PBEsol ΔSCF on r2SCAN geometries run on CuAu-I ordered In0.5Ga0.5As (P-4m2), defect pair of a vacant arsenic site and zinc replacing gallium, In and Ga in alternate (001) planes (the real alloy is mostly random), charge +2, atom: In with 3 As at 2.57 to 2.58 Å, 3.1 Å from the defect (remark: such values missed their lab check, which had only other elements; one k-point can split like atoms by about 0.3 eV; less sure, as charge may have moved towards the hole) finished: change in indium 3d binding energy from its perfect-crystal value = 0.90 eV
HSE06 ΔSCF on r2SCAN geometries run on amorphous indium-zinc oxide (5:1 In:Zn), In atom (neighbours O at 2.16, 2.17, 2.18, 2.19, 2.24 and 2.27 Å; nearest metal In at 3.01 Å), undefected host, quenched structure no. 3 (remark: not checked against measurements; a learned potential made the glass) finished: In 3d XPS binding energy shift vs. the mean over In atoms in the defect-free film = -0.14 eV
LAK ΔSCF on r2SCAN geometries run on amorphous In-Ga-Zn-O (In:Ga:Zn = 5:1:6), In atom (with a share of the trapped electrons; neighbours O at 2.14, 2.27, 2.34 and 2.42 Å; nearest metal Zn at 2.84 Å; 1.57 Å from the defect) at an O vacancy with one H 2.5 Å away (charge -1; as H on metal; the missing O was bonded to 2 In and 2 Zn; the metals nearest to the vacant site are In at 1.6 Å, In at 1.9 Å, In at 2.5 Å, Zn at 2.5 Å and Zn at 2.8 Å) (remark: not checked against measurements; a learned potential made the glass; it may ionize in a larger cell; metals trap two of the electrons, and in HSE06 such forms are almost never as stable as charge +1; includes a lasting rearrangement of the glass; without the cell's charged background, about 0.2 eV higher per unit of positive charge) finished: In 3d XPS binding energy shift vs. the mean over In atoms in the defect-free film = -0.02 eV
r2SCAN ΔSCF on HSE06 geometries run on amorphous HfO2 on amorphous In2O3, In atom (bonded to 6 O at 2.11 to 2.32 Å; 4.3 Å from the defect's centre; 2.1 Å into the amorphous In2O3 from the interface) at an In vacancy with added 3 H (charge +6; 3.0 Å into the amorphous In2O3 from the interface) in a stack (remark: atoms' shifts narrowly missed their lab check; one small model of the interface; includes a wider rearrangement of the stack; an unsure alignment) finished: In 3d chemical shift relative to the same atom in the absence of the defect = 1.04 eV
r2SCAN ΔSCF run on amorphous indium-zinc oxide (1:1 In:Zn), In atom (neighbours O at 2.06, 2.11, 2.14, 2.26 and 2.38 Å; nearest metal In at 3.37 Å; 3.55 Å from the defect) at an O vacancy (charge +2; the missing O was bonded to 4 In; nearest metals In at 2.3 Å, In at 2.5 Å, In at 2.7 Å, In at 2.8 Å and Zn at 3.1 Å) (remark: not checked against measurements; a learned potential made the glass; includes a lasting rearrangement of the glass; without the cell's charged background, about 0.2 eV higher per unit of positive charge) finished: In 3d XPS binding energy shift vs. the mean over In atoms in the defect-free film = 0.51 eV
PBEsol ΔSCF on HSE06 geometries run on amorphous HfO2 on amorphous InGaZn4O7, In atom (bonded to 1 H at 1.80 Å and 4 O at 2.11 to 2.17 Å; bonded to the added H; 1.8 Å into the amorphous InGaZn4O7 from the interface) at an O vacancy with added 2 H (charge +2; 1.4 Å into the amorphous InGaZn4O7 from the interface) in a stack (remark: atoms' shifts narrowly missed their lab check; one small model of the interface; includes a wider rearrangement of the stack; atoms move off their sites) finished: In 3d chemical shift relative to the same atom in the absence of the defect = 0.01 eV, In 3d core-level shift in the initial-state approximation, with respect to the same atom in the absence of the defect = 0.15 eV, In 3d ΔBE, final-state part (with defect minus without, same atom) = -0.14 eV
HSE06 ΔSCF on r2SCAN geometries run on amorphous indium-gallium oxide (1:2 In:Ga), In atom (with a share of the trapped electrons; neighbours O at 2.08, 2.30, 2.33, 2.39 and 2.41 Å; nearest metal In at 2.92 Å; 2.48 Å from the defect) at interstitial H (charge -1; as a hydroxyl; nearest metals In at 2.5 Å, In at 2.5 Å, In at 2.5 Å, Ga at 2.9 Å and Ga at 3.1 Å) (remark: not checked against measurements; a learned potential made the glass; metals trap two of the electrons, and in HSE06 such forms are almost never as stable as charge +1; includes a lasting rearrangement of the glass; without the cell's charged background, about 0.2 eV higher per unit of positive charge) finished: In 3d XPS binding energy shift vs. the mean over In atoms in the defect-free film = -0.64 eV
HSE06 ΔSCF run on HfO2 on In3GaZn2O8 (both amorphous), In atom (bonded to 5 O at 2.05 to 2.34 Å and 1 F at 2.32 Å; bonded to the added F; 3.3 Å into the amorphous In3GaZn2O8 from the interface) at an O vacancy with added F (charge +1; 2.8 Å into the amorphous In3GaZn2O8 from the interface) in a stack (remark: atoms' shifts narrowly missed their lab check; one small model of the interface) finished: EB − ⟨EB⟩ for In 3d (average taken inside the amorphous In3GaZn2O8 without the defect) = 0.47 eV
LAK ΔSCF on r2SCAN geometries run on amorphous In-Ga-Zn oxide (In:Ga:Zn = 2:3:1), In atom (neighbours O at 2.05, 2.05, 2.14, 2.27 and 2.50 Å; nearest metal Ga at 3.12 Å; 2.28 Å from the defect) at an O vacancy (charge +2; the missing O was bonded to 2 In, 1 Ga and 1 Zn; nearest metals In at 2.3 Å, In at 2.6 Å, Zn at 2.7 Å, Ga at 2.7 Å and In at 3.4 Å) (remark: not checked against measurements; a learned potential made the glass; without the cell's charged background, about 0.2 eV higher per unit of positive charge) finished: In 3d XPS binding energy shift vs. the mean over In atoms in the defect-free film = 0.96 eV
LAK ΔSCF on r2SCAN geometries run on amorphous indium-gallium oxide (1:5 In:Ga), In atom (neighbours O at 2.07, 2.09, 2.10, 2.11 and 2.33 Å; nearest metal Ga at 2.99 Å; 2.66 Å from the defect) at interstitial H (charge +1; as a hydroxyl; nearest metals Ga at 2.3 Å, In at 2.4 Å, Ga at 2.5 Å, In at 2.7 Å and Ga at 2.8 Å) (remark: not checked against measurements; a learned potential made the glass; without the cell's charged background, about 0.2 eV higher per unit of positive charge) finished: In 3d XPS binding energy shift vs. the mean over In atoms in the defect-free film = -0.13 eV
HSE06 ΔSCF on r2SCAN geometries run on amorphous In-Ga-Zn-O (In:Ga:Zn = 3:2:1), In atom (neighbours O at 2.11, 2.14, 2.18, 2.20, 2.29 and 2.36 Å; nearest metal Ga at 2.96 Å), undefected host, quenched structure no. 5 (remark: not checked against measurements; a learned potential made the glass) finished: In 3d XPS binding energy shift vs. the mean over In atoms in the defect-free film = 0.07 eV
LAK ΔSCF on r2SCAN geometries run on amorphous In-Zn oxide (In:Zn = 1:3), In atom (with a share of the trapped electrons; neighbours O at 2.20, 2.25, 2.26, 2.27 and 2.38 Å; nearest metal Zn at 2.72 Å; 2.13 Å from the defect) at an O vacancy with one H 3.5 Å away (charge -1; as H on metal; the missing O was bonded to 1 In and 3 Zn; the metals nearest to the vacant site are Zn at 1.5 Å, Zn at 2.0 Å, Zn at 2.1 Å, In at 2.1 Å and In at 3.5 Å) (remark: not checked against measurements; a learned potential made the glass; it may ionize in a larger cell; metals trap two of the electrons, and in HSE06 such forms are almost never as stable as charge +1; without the cell's charged background, about 0.2 eV higher per unit of positive charge) finished: In 3d XPS binding energy shift vs. the mean over In atoms in the defect-free film = -0.36 eV
LAK ΔSCF on r2SCAN geometries run on amorphous indium-gallium oxide (3:1 In:Ga), In atom (neighbours O at 2.16, 2.18, 2.21, 2.29, 2.39 and 2.60 Å; H at 1.84 Å; nearest metal In at 3.28 Å; 1.84 Å from the defect) at interstitial H (charge -1; as H on metal; nearest metals In at 1.8 Å, In at 2.1 Å, In at 2.3 Å, In at 2.8 Å and In at 3.5 Å) (remark: not checked against measurements; a learned potential made the glass; usually not the lowest form at this charge; without the cell's charged background, about 0.2 eV higher per unit of positive charge) finished: In 3d XPS binding energy shift vs. the mean over In atoms in the defect-free film = 0.01 eV
LAK ΔSCF on r2SCAN geometries run on amorphous In2O3, In atom (neighbours O at 2.06, 2.14, 2.16 and 2.18 Å; H at 1.88 Å; nearest metal In at 3.21 Å; 1.88 Å from the defect) at an O vacancy holding one H (charge +1; as H on metal; the missing O was bonded to 4 In; nearest metals In at 1.9 Å, In at 2.2 Å, In at 2.2 Å, In at 2.7 Å and In at 3.4 Å) (remark: not checked against measurements; a learned potential made the glass; without the cell's charged background, about 0.2 eV higher per unit of positive charge) finished: In 3d XPS binding energy shift vs. the mean over In atoms in the defect-free film = 0.29 eV
r2SCAN ΔSCF run on amorphous In-Ga-Zn-O (In:Ga:Zn = 4:2:3), In atom (with a share of the trapped electrons; neighbours O at 2.09, 2.10 and 2.15 Å; nearest metal In at 2.88 Å; 1.86 Å from the defect) at an O vacancy with one H 2.8 Å away (charge -1; as H on metal; the missing O was bonded to 3 In; the metals nearest to the vacant site are In at 1.9 Å, In at 2.0 Å, In at 2.5 Å, In at 3.1 Å and In at 3.2 Å) (remark: not checked against measurements; a learned potential made the glass; metals trap two of the electrons, and in HSE06 such forms are almost never as stable as charge +1; without the cell's charged background, about 0.2 eV higher per unit of positive charge) finished: In 3d XPS binding energy shift vs. the mean over In atoms in the defect-free film = -0.35 eV
LAK ΔSCF on r2SCAN geometries run on amorphous InGaZnO4 (cooled at 270 K/ps), metal with a share of the trapped electrons at interstitial H (charge -1; with two electrons trapped on metals) (remark: not checked against measurements; a learned potential made the glass; without the cell's charged background, about 0.2 eV higher per unit of positive charge; some sites may ionize in a larger cell; some sites aren't minima in HSE06; some sites include a lasting rearrangement of the glass; most sites are probably less stable than at charge +1) finished: mean In 3d core-level binding-energy shift over 38 In sites (relative to the In mean in the defect-free film) = -0.43 eV, lowest In 3d chemical shift from the mean indium binding energy in the defect-free film (38 sites where the atom is indium) = -0.85 eV, In 3d core-level shift (CLS) from the mean In 3d BE of the defect-free film, maximum across the 38 sites that are In = 0.08 eV, In 3d XPS binding-energy shift from the element's average in the defect-free film (mean over the 18 sites 4-fold coordinated by O) = -0.48 eV